Within DFT (LDA), non-centrosymmetric orthorhombic Pca21 Hf0.5Zr0.5O2 co-substituted with N on 3.12% of the anion positions and F on 3.12% of the anion positions (σ = 0, one Hf16Zr16O60N2F2 SQS supercell, coherent polarization reversal with polar/spacer layer exchange) (remark: the same calculation in r2SCAN+rVV10 missed its lab check; real films switch at far lower fields) is found to have an intrinsic coercive field for forward switching, from the steepest slope of the energy path of 14.7 MV/cm and an Ec,int from the path's maximum slope, backward direction of 7.2 MV/cm.

the polar Pca2₁ phase of Hf0.5Zr0.5O2 with 6.25 cat.% Ba and 12.5 cat.% Ta (zero stress, one Hf13Zr13Ta4Ba2O64 SQS supercell, coherent switching, oxygen moving across the cation planes, Pbcm pathway) was studied in DFT (r2SCAN) (remark: the same calculation in r2SCAN+rVV10 missed its lab check; real films switch at far lower fields), where its intrinsic coercive field for forward switching, from the steepest slope of the energy path equals 13.3 MV/cm and its Ec,int from the path's maximum slope, backward direction equals 16.1 MV/cm.

Within DFT (PBEsol), wurtzite AlN with Mg on 12.5% of the cation sites and Hf on 12.5% of the cation sites, with the dopants confined to every second basal plane (stress-free, Al36Mg6Hf6N48 cell, uniform polarization reversal through the layered hexagonal structure) (remark: the same calculation in r2SCAN+rVV10 missed its lab check; real films switch at far lower fields) is found to have an intrinsic coercive field for forward switching, from the steepest slope of the energy path of 18.7 MV/cm and an Ec,int from the path's maximum slope, backward direction of 18.6 MV/cm.

Within DFT (PBEsol), polar orthorhombic (Pca21) HfO2 with Se on 1.56% of the anion sites (stress-free, Hf32O63Se cell, uniform polarization reversal with oxygen crossing the cation planes, through Pbcm) (remark: the same calculation in r2SCAN+rVV10 missed its lab check; real films switch at far lower fields) is found to have an intrinsic coercive field for forward switching, from the steepest slope of the energy path of 16.0 MV/cm and an Ec,int from the path's maximum slope, backward direction of 16.0 MV/cm.

Within r2SCAN+rVV10, Be-substituted polar orthorhombic Hf0.5Zr0.5O2 with Be on 3.12% of cation sites and 1.56% of the O sites vacant to compensate it ((001)-oriented film at -2% epitaxial strain, biaxial, one Zr16Hf15BeO63 special quasirandom structure, uniform switching through the t-phase) (remark: this method missed its lab check; real films switch at far lower fields) is found to have an intrinsic coercive field for forward switching, from the steepest slope of the energy path of 13.8 MV/cm and an Ec,int from the path's maximum slope, backward direction of 8.2 MV/cm.

Within DFT (LDA), the polar Pca2₁ phase of ZrO2 with 6.25 cat.% Al and 6.25 cat.% Ta ((001) film with εxx = εyy = 0% in the film plane, one Zr28Al2Ta2O64 SQS supercell, homogeneous reversal via space group Pbcm, O atoms traversing the cation planes) (remark: the same calculation in r2SCAN+rVV10 missed its lab check; real films switch at far lower fields) is found to have an intrinsic coercive field for forward switching, from the steepest slope of the energy path of 14.3 MV/cm and an Ec,int from the path's maximum slope, backward direction of 14.7 MV/cm.

Gd-substituted polar orthorhombic Hf0.75Zr0.25O2 with Gd on 6.25% of cation sites and 1.56% of the O sites vacant to compensate it (zero stress, one Hf23Zr7Gd2O63 SQS supercell, coherent switching, oxygen moving across the cation planes, Pbcm pathway) was studied in DFT (PBEsol) (remark: the same calculation in r2SCAN+rVV10 missed its lab check; real films switch at far lower fields), where its intrinsic coercive field for forward switching, from the steepest slope of the energy path equals 18.2 MV/cm and its Ec,int from the path's maximum slope, backward direction equals 17.4 MV/cm.

Tm-substituted polar orthorhombic ZrO2 with Tm on 6.25% of cation sites and 1.56% of the O sites vacant to compensate it (zero stress, one Zr30Tm2O63 SQS supercell, coherent switching path through the t-phase) was studied in DFT (LDA) (remark: the same calculation in r2SCAN+rVV10 missed its lab check; real films switch at far lower fields), where its intrinsic coercive field for forward switching, from the steepest slope of the energy path equals 8.7 MV/cm and its Ec,int from the path's maximum slope, backward direction equals 8.2 MV/cm.

Lu-substituted polar orthorhombic HfO2 with Lu on 6.25% of cation sites and 1.56% of the O sites vacant to compensate it ((001)-oriented film at -2% epitaxial strain, biaxial, one Hf30Lu2O63 special quasirandom structure, uniform switching through the t-phase) was studied in DFT (PBEsol) (remark: the same calculation in r2SCAN+rVV10 missed its lab check; real films switch at far lower fields), where its intrinsic coercive field for forward switching, from the steepest slope of the energy path equals 14.5 MV/cm and its Ec,int from the path's maximum slope, backward direction equals 12.2 MV/cm.

wurtzite-phase AlN in which 25% of the cations are replaced by magnesium and 25% by hafnium, with every second basal cation layer left undoped (zero stress, Al24Mg12Hf12N48 supercell, homogeneous polarization switching via the layered hexagonal phase) was studied in DFT (LDA) (remark: the same calculation in r2SCAN+rVV10 missed its lab check; real films switch at far lower fields), where its intrinsic coercive field for forward switching, from the steepest slope of the energy path equals 7.0 MV/cm and its Ec,int from the path's maximum slope, backward direction equals 7.1 MV/cm.

Within DFT (LDA), polar orthorhombic (Pca21) HfO2 with Sr on 6.25% of the cation sites and compensating vacancies on 3.12% of the O sites ((001) film at 0% biaxial strain, one quasi-random Hf30Sr2O62 cell, uniform polarization reversal with the polar and spacer layers swapping roles) (remark: the same calculation in r2SCAN+rVV10 missed its lab check; real films switch at far lower fields) is found to have an intrinsic coercive field for forward switching, from the steepest slope of the energy path of 8.3 MV/cm and an Ec,int from the path's maximum slope, backward direction of 5.0 MV/cm.

Within r2SCAN+rVV10, ZrO2 (Pca2₁) ((011) film, -3% biaxial strain, homogeneous switching via Pbcm with O crossing the cation planes) (remark: this method missed its lab check; real films switch at far lower fields) is found to have an intrinsic coercive field for forward switching, from the steepest slope of the energy path of 12.7 MV/cm and an Ec,int from the path's maximum slope, backward direction of 12.7 MV/cm.

Be-substituted wurtzite ZnO (8.33% cation-site substitution) ((0001) epitaxial film, biaxial strain of +3%, alloy modelled by one Zn44Be4O48 SQS, spatially uniform P reversal passing through hexagonal BN-like layers) was studied in DFT (LDA) (remark: the same calculation in r2SCAN+rVV10 missed its lab check; real films switch at far lower fields), where its intrinsic coercive field for forward switching, from the steepest slope of the energy path equals 19.9 MV/cm and its Ec,int from the path's maximum slope, backward direction equals 19.7 MV/cm.

Within DFT (LDA), wurtzite-type GaN with lithium substituted on 12.5% and silicon on 25% of the cation sites (stress-free, one Ga30Si12Li6N48 SQS, homogeneous ferroelectric reversal along the path through the layered-hexagonal nonpolar reference) (remark: the same calculation in r2SCAN+rVV10 missed its lab check; real films switch at far lower fields) is found to have an intrinsic coercive field for forward switching, from the steepest slope of the energy path of 41.6 MV/cm and an Ec,int from the path's maximum slope, backward direction of 47.2 MV/cm.

polar orthorhombic (Pca21) Hf0.5Zr0.5O2 with Lu on 6.25% of the cation sites and compensating vacancies on 1.56% of the O sites ((111) film at +2% biaxial strain, one quasi-random Hf15Zr15Lu2O63 cell, uniform polarization reversal with oxygen crossing the cation planes, through Pbcm) was studied in DFT (PBEsol) (remark: the same calculation in r2SCAN+rVV10 missed its lab check; real films switch at far lower fields), where its intrinsic coercive field for forward switching, from the steepest slope of the energy path equals 18.9 MV/cm and its Ec,int from the path's maximum slope, backward direction equals 17.7 MV/cm.

Mg-substituted wurtzite ZnS (8.33% cation-site substitution) (stress-free, one Zn44Mg4S48 SQS, homogeneous ferroelectric reversal along the path through the layered-hexagonal nonpolar reference) was studied in DFT (PBEsol) (remark: the same calculation in r2SCAN+rVV10 missed its lab check; real films switch at far lower fields), where its intrinsic coercive field for forward switching, from the steepest slope of the energy path equals 37.0 MV/cm and its Ec,int from the path's maximum slope, backward direction equals 36.6 MV/cm.

Er-substituted polar orthorhombic HfO2 with Er on 6.25% of cation sites and 1.56% of the O sites vacant to compensate it ((111)-oriented film at 0% epitaxial strain, biaxial, one Hf30Er2O63 special quasirandom structure, uniform switching through the t-phase) was studied in r2SCAN+rVV10 (remark: this method missed its lab check; real films switch at far lower fields), where its intrinsic coercive field for forward switching, from the steepest slope of the energy path equals 15.0 MV/cm and its Ec,int from the path's maximum slope, backward direction equals 13.8 MV/cm.

Within r2SCAN+rVV10, wurtzite AlN with Mg on 6.25% of the cation sites and compensating vacancies on 2.08% of the N sites (stress-free, one quasi-random Al45Mg3N47 cell, uniform polarization reversal through the layered hexagonal structure) (remark: this method missed its lab check; real films switch at far lower fields) is found to have an intrinsic coercive field for forward switching, from the steepest slope of the energy path of 26.7 MV/cm and an Ec,int from the path's maximum slope, backward direction of 26.4 MV/cm.

Within DFT (PBEsol), Hf0.5Zr0.5O2 (polar orthorhombic, No. 29) doped with Ta on 12.5% of cation sites and N on 6.25% of anion sites (zero stress, one Hf14Zr14Ta4O60N4 SQS supercell, coherent switching path through the t-phase) (remark: the same calculation in r2SCAN+rVV10 missed its lab check; the tetragonal structure is distorted; real films switch at far lower fields) is found to have an intrinsic coercive field for forward switching, from the steepest slope of the energy path of 14.5 MV/cm and an Ec,int from the path's maximum slope, backward direction of 14.7 MV/cm.

polar orthorhombic (Pca21) HfO2 with Be on 3.12% of the cation sites and compensating vacancies on 1.56% of the O sites ((001) film at 0% biaxial strain, one quasi-random Hf31BeO63 cell, uniform polarization reversal through the tetragonal structure) was studied in DFT (r2SCAN) (remark: the same calculation in r2SCAN+rVV10 missed its lab check; the tetragonal structure is distorted; real films switch at far lower fields), where its intrinsic coercive field for forward switching, from the steepest slope of the energy path equals 12.7 MV/cm and its Ec,int from the path's maximum slope, backward direction equals 13.6 MV/cm.

polar orthorhombic (Pca21) HfO2 with Y on 6.25% of the cation sites and Ta on 6.25% of the cation sites ((001) film at 0% biaxial strain, one quasi-random Hf28Y2Ta2O64 cell, uniform polarization reversal with the polar and spacer layers swapping roles) was studied in DFT (LDA) (remark: the same calculation in r2SCAN+rVV10 missed its lab check; real films switch at far lower fields), where its intrinsic coercive field for forward switching, from the steepest slope of the energy path equals 15.4 MV/cm and its Ec,int from the path's maximum slope, backward direction equals 15.6 MV/cm.

wurtzite GaN with Mg on 12.5% of the cation sites and Mo on 4.17% of the cation sites (stress-free, one quasi-random Ga40Mg6Mo2N48 cell, uniform polarization reversal through the layered hexagonal structure) was studied in DFT (LDA) (remark: the same calculation in r2SCAN+rVV10 missed its lab check; real films switch at far lower fields), where its intrinsic coercive field for forward switching, from the steepest slope of the energy path equals 29.4 MV/cm and its Ec,int from the path's maximum slope, backward direction equals 29.9 MV/cm.

Within DFT (LDA), Mg-substituted polar orthorhombic Hf0.75Zr0.25O2 with Mg on 3.12% of cation sites and 1.56% of the O sites vacant to compensate it (zero stress, one Hf23Zr8MgO63 SQS supercell, coherent switching, oxygen moving across the cation planes, Pbcm pathway) (remark: the same calculation in r2SCAN+rVV10 missed its lab check; real films switch at far lower fields) is found to have an intrinsic coercive field for forward switching, from the steepest slope of the energy path of 17.0 MV/cm and an Ec,int from the path's maximum slope, backward direction of 17.3 MV/cm.

Within DFT (PBEsol), polar orthorhombic (Pca21) Hf0.5Zr0.5O2 with N on 3.12% of the anion sites and compensating vacancies on 1.56% of the O sites ((001) film at -2% biaxial strain, one quasi-random Hf16Zr16O61N2 cell, uniform polarization reversal through the tetragonal structure) (remark: the same calculation in r2SCAN+rVV10 missed its lab check; real films switch at far lower fields) is found to have an intrinsic coercive field for forward switching, from the steepest slope of the energy path of 12.2 MV/cm and an Ec,int from the path's maximum slope, backward direction of 9.1 MV/cm.